Computed values

Calculations on Ga2CuMn (P4/mmm, #123) with WC yield a cell volume per atom of 13 Å³/atom. Calculations on Hg2AuAg3O8 (P-1, #2) with optB88-vdW yield an orientationally averaged effective hole mass (harmonic average) of 3.673 m_e. With r2SCAN+D3(BJ), we obtain for C2H3AuClN (P2_1/m, #11) (at 2 gigapascals) a lowest zone-centre optic mode frequency (negative when imaginary) of 28.98 cm⁻¹. Calculations on Co2Ir (P-3m1, #164) with DFT (LDA) yield a density of states within about 0.4 eV of the Fermi energy of 1.317 states/eV per atom and a maximum local spin moment of 1.461 μB.